First-principles data

MACE-MPA-0 (machine-learned potential) run on Ti4Al3Si5 (Cm) finished: Hill-averaged shear modulus GH = 87.75 GPa, VRH Young's modulus = 214.5 GPa, highest Γ-point phonon frequency of the simulation cell = 403.8 cm^-1, ΔE_mix vs. Cmcm TiSi2 and Cmcm TiAl2 = 9.097 meV/atom, Poisson's ratio νH in the Hill approximation = 0.222, aggregate compressional wave velocity VP = 7.974 km s⁻¹